Simulation summary

Ta₂O₅ in I4/mmm, No. 139 / GGA-PBE (remark: doubtful: it includes the strain energy of another functional's geometry) / total-energy difference E − E_Pmm2 57.54 meV atom⁻¹
Sr2ZrSnO6 in I4/m / rigid-ion Morse (force field) (remark: doubtful) / total-energy difference E − E_Pmm2 -12.60 meV atom⁻¹
Pb₂ZrTiO₆ in P4mm, No. 99 / SevenNet-0 (machine-learned potential) / total-energy difference E − E_Pmm2 -9.30 meV atom⁻¹
B1 SiC / PET-OMAD-S (machine-learned potential) (remark: doubtful: it includes the strain energy of another functional's geometry) / total-energy difference E − E_Pmm2 -385.9 meV atom⁻¹